| crystal | symmetry | system | method | remark | result | experiment |
|---|---|---|---|---|---|---|
| trigonal NiSnCl6 (nickel hexachlorostannate) | P-31c | - | HSE06 | - | calculated smallest direct gap 4.13 eV; calculated fundamental gap including spin–orbit effects 4.12 eV | - |
| Y6Bi17HfO36 | P1 | - | r²SCAN | - | calculated E_g 0.42 eV | - |
| Mn3Al2Ge | C2/m | elements: metals | r²SCAN | - | lowest formation energy of an A_B + B_A antisite defect pair 0.05 eV | - |
| rock-salt strontium oxide | - | H_i | the study of a defect (r2SCAN, against HSE06's band edges) | - | E_form (mid-gap Fermi level, growth conditions favoring the defect) 1.12 eV | - |
| monoclinic Ti5N2 | C2/c | (112)-oriented surface | r2SCAN+rVV10 | - | E_vac − E_F 4.16 eV | - |
| monoclinic AlHF2 | C2/c | - | r2SCAN+rVV10 | - | mean atomic volume 9.9 Å^3/atom | - |
| rhombohedral Sb4Te3 | R-3m | - | r2SCAN+D4 | - | net spin moment 0.00 μB/atom | - |
| trigonal TiHf2C3 | P-3m1 | (10-12)-oriented surface | r²SCAN | - | E_vac − E_F 4.26 eV | - |
| CsSbTeO6 | Imma | - | r2SCAN+rVV10 | - | bulk modulus K 135 GPa | - |
| orthorhombic Au3Nb | Pmmn | - | r²SCAN | - | E_form -0.08 eV per atom | - |
| double perovskite WFeCa2O6 | P21/c | - | r2SCAN+U | - | density 5.85 g/cm3; energy relative to the most stable decomposition products -13 meV per atom | - |
| orthorhombic In3PTe3 | Pmn21 | - | r2SCAN+rVV10 | - | net spin moment 0.00 μB/atom | - |
| monoclinic AlGa10Zn2Hf3 | C2 | - | r2SCAN+rVV10 | with most of the surface rearranged | area fraction of {001} facets in the Wulff shape 13.8 % | - |
| orthorhombic UBa3S7 | Imm2 | - | r²SCAN | the magnetic order is undecided | net spin moment 0.18 μB/atom | - |
| beta-bismuth ferrite | Pnma | - | HSE06 | - | calculated smallest direct gap 2.97 eV; density 8.73 g/cm3; energy relative to the most stable decomposition products 55 meV per atom | BiFeO3 (R3c): density = 8.31 g/cm³ (polycrystal, pycnometer) |
| tetragonal Ti8CdPb7O24 | P4mm | - | B3LYP | - | net spin moment 0.00 μB/atom | - |
| luzonite Ga3AlAs4 | P-43m | (310) surface | r2SCAN+rVV10 | perhaps lowered by a distortion | surface energy σ 1.12 J/m² | - |
| cubic Th3SmN4 | Pm-3m | (100)-oriented surface, slab: large | RPBE | - | H adsorption energy (RPBE) -0.39 eV; S adsorption energy (RPBE) -2.19 eV; DFT-RPBE ΔΔE_ads(H − S) 1.80 eV | - |
| orthorhombic HfGe | Pnma | - | r²SCAN | - | E_form -0.70 eV per atom | - |
| trigonal Hf2YN3 | P-3m1 | - | r²SCAN | - | E_form -1.94 eV per atom | - |
| orthorhombic AlBa2Ge2 | Ibam | - | r²SCAN | - | net spin moment 0.00 μB/atom | - |
| Fe5CoGa2 | Pbam | neutral Fe vacancy | r²SCAN | - | total magnetic moment difference (cell with one vacancy minus perfect cell) -2.42 Bohr magnetons | - |
| Ta2CoSi2 | C2/m | - | LDA | - | density 11.73 g/cm3; energy relative to the most stable decomposition products 43 meV per atom; D(E_F) 0.45 per eV per atom | - |
| BaAu12 | I4/mmm | (101) surface | r²SCAN | - | r2SCAN molecular adsorption energy of H2O -0.77 eV | - |
| rhombohedral In15Ca8AsO32 | R-3m | no spin | r2SCANh | - | E_form -2.19 eV per atom | - |
| kesterite SnZnCuAgS4 | - | - | r2SCAN+rVV10 | - | mean atomic volume 21.0 Å^3/atom | - |
| 4H(a)-tantalum diselenide | - | - | rev-vdW-DF2 | - | net spin moment 0.00 μB/atom | - |
| tetragonal PbBe2SiP4 | I-4 | - | r²SCAN | - | E_form -0.25 eV per atom | - |
| cubic Fe8Mn3Si5 | Pm-3m | - | r²SCAN | - | mean atomic volume 10.6 Å^3/atom | - |
| BaRhAs2 | Cmcm | (061) surface | r2SCAN+rVV10 | - | E_vac − E_F 3.43 eV | - |
| MgCu2-type lanthanum dialuminide | - | - | r2SCAN, from the Fermi surface | - | average plasma frequency 3.84 eV | - |
| α-NaFeO2-type HfSrN2 | - | - | r²SCAN | - | net spin moment 0.00 μB/atom | - |